* InGaZnO4 (amorphous, low density, 5.24 g/cm³), O atom (bonded to 1 Ga and 2 Zn; to 1 In, 1 Ga and 2 Zn without the defect; 2.40 Å from the defect) at an O vacancy (charge +2; the missing O was bonded to 2 Ga and 1 Zn; nearest metals Ga at 2.2 Å, Zn at 2.3 Å, Ga at 2.6 Å, Zn at 3.0 Å and Ga at 3.3 Å): r²SCAN (remark: not checked against measurements; a learned potential made the glass; the structure isn't a minimum in HSE06; includes a lasting rearrangement of the glass; without the cell's charged background, about 0.2 eV higher per unit of positive charge; with the core hole its sign may differ) initial-state ΔBE(O 1s) vs. the O mean in the defect-free film 0.21 eV, O 1s binding energy shift without final-state effects, relative to the same atom in the absence of the defect -0.30 eV
* amorphous In-Zn mixed oxide with a molar In-to-Zn ratio of 1:1, O atom (bonded to 3 In and 1 Zn; to 2 In and 1 Zn without the defect; 3.59 Å from the defect) at an O vacancy (charge 0; the missing O was bonded to 3 In and 1 Zn; nearest metals In at 2.0 Å, In at 2.4 Å, Zn at 2.6 Å, In at 2.8 Å and Zn at 3.4 Å): r²SCAN (remark: not checked against measurements; a learned potential made the glass; with the core hole its sign may differ) initial-state ΔBE(O 1s) vs. the O mean in the defect-free film -0.21 eV, O 1s binding energy shift without final-state effects, relative to the same atom in the absence of the defect -0.03 eV
* a-In–Ga–Zn–O with cation ratio In:Ga:Zn = 3:1:2, O atom (bonded to 1 In, 1 Ga and 1 Zn; 3.59 Å from the defect) at interstitial H (charge +1; as a hydroxyl; nearest metals Zn at 2.4 Å, In at 2.7 Å, In at 2.7 Å, In at 2.7 Å and Ga at 3.4 Å): r²SCAN (remark: not checked against measurements; a learned potential made the glass; without the cell's charged background, about 0.2 eV higher per unit of positive charge; with the core hole its sign may differ) initial-state ΔBE(O 1s) vs. the O mean in the defect-free film 0.25 eV, O 1s binding energy shift without final-state effects, relative to the same atom in the absence of the defect 0.02 eV
* a-In–Ga–Zn–O with cation ratio In:Ga:Zn = 2:2:1, O atom (bonded to 1 In, 2 Ga and 1 Zn; 2.91 Å from the defect) at interstitial H (charge -1; as a hydroxyl; nearest metals Ga at 2.4 Å, Zn at 2.6 Å, Zn at 2.6 Å, In at 2.8 Å and Ga at 2.9 Å): r²SCAN (remark: not checked against measurements; a learned potential made the glass; it may ionize in a larger cell; metals trap two of the electrons, and in HSE06 such forms are almost never as stable as charge +1; without the cell's charged background, about 0.2 eV higher per unit of positive charge; with the core hole its sign may differ) initial-state ΔBE(O 1s) vs. the O mean in the defect-free film 0.45 eV, O 1s binding energy shift without final-state effects, relative to the same atom in the absence of the defect -0.28 eV